DFT results

According to DFT-r2SCAN, a freestanding nanowire (growth direction [100], diameter 0.57 nm) of dimolybdenum nitride [I4$_1$/amd] (9 atoms per repeat, as Mo6N3) (remark: partly reconstructed from the ideal cut; magnetic here, unlike the bulk, perhaps spuriously) has an average relaxation-induced bond strain with respect to the ideal as-cut geometry of 2.9 % and a maximum wire width measured from nucleus to nucleus of 4.4 angstrom.

According to DFT-r2SCAN, a freestanding nanowire (growth direction [111], diameter 0.48 nm) of titanium nitride [Fm$\bar{3}$m] (14 atoms per repeat, as Ti7N7) (remark: magnetic here, unlike the bulk, perhaps spuriously) has an average relaxation-induced bond strain with respect to the ideal as-cut geometry of -6.8 % and a maximum wire width measured from nucleus to nucleus of 3.2 angstrom.

According to DFT-r2SCAN, a freestanding nanowire (growth direction [100], diameter 0.95 nm) of iridium monosilicide [Pnma] (28 atoms per repeat, as Ir14Si14) has an average relaxation-induced bond strain with respect to the ideal as-cut geometry of -1.5 % and a maximum wire width measured from nucleus to nucleus of 8.8 angstrom.

At the DFT-r2SCAN level, a freestanding nanowire (growth direction [110], diameter 0.43 nm) of niobium arsenide [I4$_1$md] (4 atoms per repeat, as Nb2As2) (remark: magnetic here, unlike the bulk, perhaps spuriously) shows an average relaxation-induced bond strain with respect to the ideal as-cut geometry of -3.6 % and a maximum wire width measured from nucleus to nucleus of 3.2 angstrom.

According to DFT-r2SCAN, a freestanding nanowire (growth direction [100], diameter 0.55 nm) of titanium disilicide [Cmcm] (6 atoms per repeat, as Ti2Si4) (remark: magnetic here, unlike the bulk, perhaps spuriously) has an average relaxation-induced bond strain with respect to the ideal as-cut geometry of -4.4 % and a maximum wire width measured from nucleus to nucleus of 3.8 angstrom.

According to DFT-r2SCAN, a freestanding nanowire (growth direction [111], diameter 1.47 nm) of gold [Fm$\bar{3}$m] (69 atoms per repeat) has an average relaxation-induced bond strain with respect to the ideal as-cut geometry of -0.7 % and a maximum wire width measured from nucleus to nucleus of 13.3 angstrom.

At the DFT-r2SCAN level, a freestanding nanowire (growth direction [100], diameter 0.65 nm) of tantalum [Im$\bar{3}$m] (6 atoms per repeat) shows an average relaxation-induced bond strain with respect to the ideal as-cut geometry of -4.5 % and a maximum wire width measured from nucleus to nucleus of 4.8 angstrom.

At the DFT-r2SCAN level, a freestanding nanowire (growth direction [111], diameter 0.77 nm) of silver [Fm$\bar{3}$m] (19 atoms per repeat) shows an average relaxation-induced bond strain with respect to the ideal as-cut geometry of -1.7 % and a maximum wire width measured from nucleus to nucleus of 6.3 angstrom.

According to DFT-r2SCAN, a freestanding nanowire (growth direction [100], diameter 0.95 nm) of rhodium aluminide [Pm$\bar{3}$m] (16 atoms per repeat, as Al8Rh8) has an average relaxation-induced bond strain with respect to the ideal as-cut geometry of -1.5 % and a maximum wire width measured from nucleus to nucleus of 8.5 angstrom.

At the DFT-r2SCAN level, a freestanding nanowire (growth direction [100], diameter 2.14 nm) of nickel monoaluminide [Pm$\bar{3}$m] (88 atoms per repeat, as Al44Ni44) shows an average relaxation-induced bond strain with respect to the ideal as-cut geometry of -0.5 % and a maximum wire width measured from nucleus to nucleus of 20.6 angstrom.

At the DFT-r2SCAN level, a freestanding nanowire (growth direction [110], diameter 0.98 nm) of AlIr [Pm$\bar{3}$m] (24 atoms per repeat, as Al12Ir12) shows an average relaxation-induced bond strain with respect to the ideal as-cut geometry of -1.4 % and a maximum wire width measured from nucleus to nucleus of 8.9 angstrom.

At the DFT-r2SCAN level, a freestanding nanowire (growth direction [111], diameter 0.43 nm) of rhodium [Fm$\bar{3}$m] (7 atoms per repeat) (remark: magnetic here, unlike the bulk, perhaps spuriously) shows an average relaxation-induced bond strain with respect to the ideal as-cut geometry of -3.6 % and a maximum wire width measured from nucleus to nucleus of 2.9 angstrom.